r2SCAN+SOC gives the point defect He_i⁰ in N6 Ta1 Ti5 in C2/m, No. 12 (36-atom supercell) a density of states within about 0.4 eV of the Fermi energy of 0.411 states/eV per atom.

DFT (LDA) predicts that the point defect Pb_Si in La1 Mg2 Si2 in P4/mmm, No. 123 (site fraction 1/16) has a density of states within about 0.4 eV of the Fermi energy of 0.308 states/eV per atom.